Simulation summary

compound	symmetry	case	theory	result
CsCuC2	P42/mmc	+0.75% uniaxial strain along [110]	r²SCAN	lowest optical phonon at the zone centre (negative if imaginary) 29.22 cm⁻¹; mean electronic relative permittivity 3.523; long-wavelength refractive index (mean over directions) 1.877
tetragonal Rb2GeF4Br2	I4/mmm	-	TM	formation energy -2.3 eV/atom